DFT results

## gas-phase reaction e + RhCl2(OH) → RhCl(OH) + Cl⁺ + 2e
B2GP-PLYP-D3(BJ)//ωB97X-D3(BJ) results
remark: not checked against measurements; a ground state's spin is unsure
0 K thermochemical limit for the reaction: 15.33 eV

## NH2/NH-terminated β-Si3N4(0001) with 6.0 NH2 nm⁻² and 6.0 NH nm⁻², surface Si atom (bonded to 3 N, and to Si of the adsorbate; 1.4 Å below the adsorbate-free surface's top heavy atom) beside reacted SiF2 (turned into F2H2NSi (with NH2 from the slab, on Si)), areal coverage of 0.67 per square nanometer
r2SCAN on r2SCAN+rVV10 geometries results
remark: other products may be lower
initial-state Bader charge of Si (no core hole): 2.62 e
Q_Bader of Si (final state, incl. core-hole charge): 1.90 e

## one Nb atom on substrate-free monolayer 1H-WSe2 with one vacant W site
rev-vdW-DF2 on r2SCAN+rVV10 geometries results
remark: not checked against measurements; leaving the opening costs more
through-sheet diffusion barrier from the deepest site: 7.83 eV

## InGaZnO4 quenched into the amorphous state at 3 K ps⁻¹, O atom (bonded to 2 In, 1 Ga and 1 Zn; to 2 In and 1 Ga without the defect; 2.52 Å from the defect) at interstitial H (charge -1; as a hydroxyl; nearest metals Zn at 2.5 Å, Ga at 2.7 Å, Ga at 2.8 Å, Zn at 2.8 Å and In at 2.9 Å)
HSE06 on r2SCAN geometries results
remark: such values missed their lab check; a learned potential made the glass; metals trap two of the electrons, and in HSE06 such forms are almost never as stable as charge +1
¹⁷O quadrupole coupling C_Q (eQV_zz/h): 2.59 MHz

## NiCl + Br channel of gas-phase NiClBr dissociation
ωB97M-V//ωB97X-D3(BJ) results
remark: not checked against measurements; an electronic state is unsure
BDE at 0 K: 3.10 eV

## α-quartz silica, arsenic–carbon complex (As_Si–C_Si), charge 0, spin 1/2, about C1 symmetry, nucleus: O with 1 Si at 1.62 Å and 1 As at 1.81 Å, 1.81 Å from the atom with the most spin
DD-PBE0 on HSE06 geometries results
remark: this charge is never the stable one
isotropic ¹⁷O HFCC: -128 MHz
¹⁷O axial hyperfine parameter b with A∥ = a + 2b: -36.0 MHz
¹⁷O nuclear quadrupole coupling e²Qq/h: -6.94 MHz
∫(ρ↑ − ρ↓) dV over the atom's Voronoi cell: 0.204 electrons

## dissociation of adsorbed CF3CO into adsorbed CF2CO and F on Ru(0001)
RPBE//rev-vdW-DF2 results
remark: not checked against measurements
surface reaction energy ΔE, each adsorbate in its own cell: -0.25 eV

## hydroxylated monoclinic HfO2(-111), with 2.3 terminal OH and 2.3 bridging OH per nm², surface O atom (bonded to H and Hf, and to Si of the adsorbate; donating an H bond to Cl; 0.1 Å above the adsorbate-free surface's top heavy atom) beside reacted SiCl4 (split into Cl3Si (on Hf and O) and Cl (on Hf)), coverage 0.76 per nm²
HSE06 ΔSCF on r2SCAN+rVV10 geometries results
remark: its lab check passed, but had no case like this; other products may be lower
O 1s binding energy (referenced to the vacuum level of the adsorbate-free surface, calibrated to one measured line): 537.84 eV
O 1s relative binding energy (substrate line set to zero): 2.64 eV

## HCl attack on a GeCl3-OGeH3 cluster representing GeO2 with Ge–O bond rupture in aqueous medium, 3 additional explicit water molecules, 1 M preassociated etchant, associative pathway
ωB97M-V/C-PCM//B3LYP-D4 results
remark: this method missed its lab check
G(product complex) − G(separated reactants) at 25 °C: 31.7 kJ mol⁻¹

## molybdenum (Mo) (Im-3m), [-1-11] shear on (112) at fixed hydrostatic p = 8 GPa, other σij relaxed, σ and ε taken with respect to the unsheared state at p
RPBE results
Cauchy shear stress τ under 19.2% shear deformation: 15.9 GPa
Cauchy shear stress τ under 21% shear deformation: 15.3 GPa

## freestanding GaN thin film with (10-10) orientation and 8 cation layers derived from the wurtzite structure (P63mc), clean slab
r2SCAN+rVV10 results
remark: not checked against measurements; the k-mesh can miss a band edge
electron affinity measured from the bulk EC to the mean of the two surface vacuum levels: 3.77 eV

## sapphire (alumina), oxygen–oxygen complex (O_i–O_i), charge +2, spin 1, about C1 symmetry, nucleus: O with 1 O at 1.31 Å and 1 Al at 1.79 Å, part of the defect, 3.4 Å from the atom with the most spin
hybrid DFT (HSE06) results
isotropic ¹⁷O HFCC: -22.4 MHz
¹⁷O axial hyperfine parameter b with A∥ = a + 2b: -47.9 MHz
¹⁷O nuclear quadrupole coupling e²Qq/h: 14.3 MHz
quadrupolar asymmetry parameter ηQ: 0.84
∫(ρ↑ − ρ↓) dV over the atom's Voronoi cell: 0.518 electrons
l = 0 projected spin population in the atom's PAW sphere: 0.009 electrons

## unsupported (100) slab of rutile TiO2 (space group P42/mnm) containing 6 cation layers, 2×2 cell of area 54 Å², 3 O on each side replaced one-for-one with NH
r2SCAN+rVV10 results
remark: not checked against measurements
E_surf (mean of both faces, relative to the crystal and free NH3 and H2O at 0 K): 2.13 J m-2
substitution energy relative to the clean slab, per O replaced by NH, with NH3 as reactant and H2O as by-product (negative if exothermic): 1.084 eV

## HfCl4 adsorbed on Si(100)-(2×1), with one F on each dimer atom, coverage 0.85 per nm², intact
HSE06-D3//r2SCAN+rVV10 results
remark: not checked against measurements; at best metastable, as a reacted form is lower in r2SCAN+rVV10
E_slab+ads − E_slab − E_ads,free: -0.69 eV

## dissociative splitting of B2(ads) to 2 B(ads) over Si-terminated NbSi2 (10-12)
r2SCAN+rVV10//rev-vdW-DF2 results
remark: not checked against measurements
surface reaction energy ΔE, each adsorbate in its own cell: -0.73 eV

## aluminum (Al) (Fm-3m), bound vacancy–boron pair
RPBE on rescaled r2SCAN geometries results
remark: not checked against measurements
log₁₀ cv for 50% B trapping at 100 °C (cv in vacancies per host atom): -2.3
log₁₀ cv for 50% B trapping at 400 °C (cv in vacancies per host atom): -1.7
log₁₀ cv for 50% B trapping at 800 °C (cv in vacancies per host atom): -1.4

## 42° (0 0 -1)/(0 2 -3) asymmetric grain boundary in FeB-type TiSi
DFT (r2SCAN) results
largest interstitial site radius, center to nearest nucleus: 2.13 Å

## Os monomer at an A step, the kind with square microfacets, on Os(0001)
transition-state theory on PBEsol with r2SCAN+rVV10's prefactor results
remark: the same calculation in r2SCAN+rVV10 missed its lab check on barriers
on-terrace surface-diffusion hopping rate per path at 25 °C: 0.0011 s⁻¹
on-terrace surface-diffusion hopping rate per path at 100 °C: 1.5 s⁻¹
on-terrace surface-diffusion hopping rate per path at 250 °C: 5500 s⁻¹
on-terrace surface-diffusion hopping rate per path at 400 °C: 520000 s⁻¹

## Al(CH3)F adsorbed on Al-terminated Al3Ti(110)
rev-vdW-DF2 results
nearest surface Ti distance from adsorbate Al: 2.69 Å
shortest adsorbate-surface Al-Al bond length: 2.81 Å
nearest surface Al distance from adsorbate F: 1.88 Å
Al–C bond length in the adsorbate: 1.97 Å
C–H bond length in the adsorbate: 1.10 Å
Al–F bond length in the adsorbate: 1.89 Å

## gas-phase reaction BaEt2 → BaEt + Et
a collision-limit estimate on PBE0-D3(BJ) results
remark: not checked against measurements
maximum possible log10 k∞ at 200 °C, k∞ in s⁻¹: 0.1
maximum possible log10 k∞ at 300 °C, k∞ in s⁻¹: 3.4
maximum possible log10 k∞ at 400 °C, k∞ in s⁻¹: 5.8

## cubic diamond (carbon), substitutional aluminum impurity (Al_C), most stable geometry for each charge state
hybrid DFT (HSE06) results
lowest principal elastic dipole moment at charge +1 and EF = Ev (positive sign: defect expands the lattice): 26.5 eV
P2 (principal elastic dipole components ordered P1 ≤ P2 ≤ P3, positive = expansive), q = +1, EF = E_VBM: 26.5 eV
most positive principal value of the elastic dipole tensor for charge state +1, Fermi level pinned at the VBM (positive for an expansive defect): 35.5 eV

## 0.25 ML O(fcc)/Ir(111)-(2×2), C atom (bonded to O and Mo, and to O of the surface) of intact adsorbed Mo(CO)6, areal coverage of 0.98 per square nanometer
RPBE ΔSCF on r2SCAN+rVV10 geometries results
remark: its lab check passed, but had no case like this; partly dissociated, with a bond stretched by over 18%; at best metastable, as a reacted form is lower; a bond of the surface opens
Fermi-referenced C 1s XPS binding energy calibrated to a single measured peak: 286.65 eV

## C diffusion along the Σ9 (114)[1-10] symmetric tilt grain boundary in bcc W
DFT (r2SCAN) results
remark: this method missed its lab check
substitutional carbon energy relative to the most stable carbon state there: 2.58 eV
relative energy of interstitial C, referenced to the most stable C state there: 0.00 eV

## silicon at a Σ7 (321)[-111] symmetrical tilt grain boundary in face-centered cubic rhodium, taking the place of rhodium atoms, 3.7 solute atoms per square nanometre
r2SCAN + Landauer transport results
remark: this method missed its lab check on pure metals' clean boundaries; the solute changed the boundary's structure; may not be converged
solute-induced increase in specific grain boundary resistance: -0.051 fΩ m²
Sharvin-corrected specific resistance: 0.452 fΩ m²
⟨R⟩, average electron reflection probability: 51.1 %
Landauer conductance divided by cross-sectional area: 1.130 ×10¹⁵ S/m²

## the gas-phase dissociation Ru(CO)2(PMe3)⁻ → Ru(CO)(PMe3)⁻ + CO
ωB97M-V//ωB97X-D3(BJ) results
remark: not checked against measurements
0 K dissociation energy: 2.24 eV

## the reaction TaF3* → TaF2* + F* on N-terminated ε-TaN(10-11)
rev-vdW-DF2 results
remark: this method puts whole depositions too far uphill
surface reaction energy ΔE, each adsorbate in its own cell: -0.48 eV

## polar orthorhombic (Pca21) Hf0.5Zr0.5O2 with Si on 6.25% of the cation sites, biaxially strained (-1%) (111) film, single Hf15Zr15Si2O64 SQS, coherent polarization reversal by exchange of the polar and nonpolar spacer layers
r2SCAN+rVV10 results
remark: another path to the same state is lower
volume per cation site at the transition state: 34.03 Å3
calculated band-gap energy (at the transition state): 4.97 eV

## the reaction Al(CH3CH(CH2)CH3)3* + RhF6* → Al(CH3CH(CH2)CH3)3F* + RhF5* on Al/Rh-terminated RhAl(110)
rev-vdW-DF2 results
remark: this method missed its lab check; no saddle, as the path falls straight to the products; further bonds break past the saddle; the top lies below the separated reactants or products
maximum energy along the proposed reaction path, relative to the separately adsorbed reactants: -2.06 eV

## gas-phase reaction e + SbHF2 → SbF2 + H⁺ + 2e
B2GP-PLYP-D3(BJ)//ωB97X-D3(BJ) results
remark: not checked against measurements
0 K thermochemical limit for the reaction: 16.19 eV

## As_S in free-standing monolayer 1T-SnS2
hybrid DFT (HSE06) results
remark: a lower bound, as the guest's own compounds aren't counted; not checked against measurements
neutral-state formation energy at Sn-rich chemical potentials, with solid arsenic as the As source: 1.56 eV
neutral-state formation energy at S-rich chemical potentials, with solid arsenic as the As source: 2.24 eV

## adsorbate-free MgO(100), etch step HBr(g) → Br (on 1 Mg) + H (on 1 O) (HBr splitting its H-Br bond, starting over Mg and O), cell area 1.41 nm²
ωB97M-V//r2SCAN+rVV10 results
remark: not checked against measurements
product energy with respect to the separated reactants: -1.45 eV

## pristine NiSi(010) in the Pnma setting with b as the smallest lattice parameter, surface Ni atom (bonded to H and 4 Si, and to Si of the adsorbate; 0.2 Å above the adsorbate-free surface's top heavy atom) beside intact adsorbed SiH3, areal coverage of 0.89 per square nanometer
r2SCAN ΔSCF on r2SCAN+rVV10 geometries results
remark: its lab check passed, but had no case like this; the thin slab distorts; the surface is metastable, as it has a lower form; at best metastable, as a reacted form is lower
Ni 2p3/2 relative binding energy (substrate line set to zero): -0.53 eV
ΔBE_initial(Ni 2p3/2) vs. substrate peak: -0.51 eV
relaxation contribution to the Ni 2p3/2 chemical shift with respect to the substrate peak: -0.02 eV